DFT results

V_O near the SiO2/Al0.25Ga0.75N interface on the polar faces of Al0.25Ga0.75N (interface 2 between Al0.25Ga0.75N (N face, (000-1)) and amorphous SiO2, 4.1 Å into the SiO2, 2 Si nearest neighbours) was studied in r2SCAN meta-GGA (remark: one site in one model; the same calculation in HSE06 missed its lab check), where its transition level above valence band of Al0.25Ga0.75N (+2/0) equals 0.53 eV.

The reaction OMe* + H* → MeOH (ligand's removal by adsorbed hydrogen; following MeOH → OMe* + H*) on unpassivated Ta(110) surface (1.23 nm² simulation cell) was studied in r2SCAN+rVV10, where its zero-point correction to the activation barrier equals -0.01 eV and its zero-point correction to the reaction energy (to the separated products) equals 0.06 eV.

An In atom (bonded to 6 O; 3.98 Å from the defect) at interstitial H (charge -1; as a hydroxyl; nearest metals In at 2.5 Å, In at 2.5 Å, Ga at 2.5 Å, Ga at 2.6 Å and In at 2.6 Å) in a-InGaO (In:Ga = 1:2) was studied in r2SCAN meta-GGA (remark: such values missed their lab check, which had only other elements; a learned potential made the glass; metals trap two of the electrons, and in HSE06 such forms are almost never as stable as charge +1), where its quadrupole coupling C_Q of ¹¹⁵In equals 278 MHz and its field-gradient asymmetry η equals 0.14.

TiBr4(ads) on TiSi2(111) (C54 phase, Si-terminated, precovered with N(CH3)2 at 3.7 × 10¹⁴ cm⁻²) (periodic surface cell of 1.36 square nanometres) was studied in r2SCAN+rVV10//rev-vdW-DF2 (remark: the same calculation in rev-vdW-DF2 missed its lab check on clean surfaces; an adsorbed state may be short-lived; it binds differently on the clean surface), where its change in adsorption energy from the clean surface (positive if weaker) equals 0.15 eV.

Within r2SCAN+rVV10//rev-vdW-DF2, the reaction Rh(CH2CHCHCH2)(Cp)* → Rh(Cp)* + CH2CHCHCH2* on Rh(111) precovered with 5.7 NH per nm² (periodic surface cell of 1.57 square nanometres) (remark: the same calculation in rev-vdW-DF2 missed its lab check on clean surfaces' barriers; the barrier may be too high, as the path starts above the reactants' lowest state; the saddle has no imaginary mode on a rigid slab; DFT didn't follow the whole path; the slab's lower magnetic state isn't used) is found to have an energy of the transition state relative to the gas-phase reactant of -0.47 eV.

Within HSE06 on r2SCAN geometries, an O atom (bonded to 3 In and 1 Zn; 3.45 Å from the defect) at an O vacancy (charge +2; the missing O was bonded to 2 In and 1 Zn; nearest metals Zn at 1.7 Å, In at 2.5 Å, In at 2.6 Å, In at 3.4 Å and In at 3.5 Å) in amorphous In-Ga-Zn oxide (In:Ga:Zn = 10:1:1) (remark: such values missed their lab check; a learned potential made the glass) is found to have a quadrupole coupling C_Q of ¹⁷O of 1.94 MHz.

the antipolar Pbca phase of HfO2 with In substituted on 6.25% of the cation sites and 1.56% of the O sites vacant for charge compensation (in-plane lattice fixed to the polar phase's (111) plane at +2% biaxial strain, most stable orientation of this phase, one Hf30In2O63 special quasirandom structure) was studied in r2SCAN+rVV10 (remark: not checked against measurements), where its shortest edge of the pseudocubic cell equals 5.061 Å, its middle edge of the pseudocubic cell equals 5.084 Å and its longest edge of the pseudocubic cell equals 5.267 Å.

Within r2SCAN meta-GGA, a Ga atom (bonded to 4 O; to 5 O without the defect; 2.28 Å from the defect) at an O vacancy (charge +2; the missing O was bonded to 3 Ga and 1 Zn; nearest metals Ga at 1.9 Å, Ga at 2.3 Å, Zn at 2.5 Å, Ga at 2.8 Å and Ga at 3.0 Å) in a-GaZnO (Ga:Zn = 5:1) (remark: not checked against measurements; a learned potential made the glass; includes a lasting rearrangement of the glass; without the cell's charged background, about 0.2 eV higher per unit of positive charge; with the core hole its sign may differ) is found to have an initial-state Ga 1s binding-energy shift (relative to its element's mean in the defect-free film) of -0.08 eV and an initial-state Ga 1s binding-energy shift (relative to the same atom without the defect) of 0.20 eV.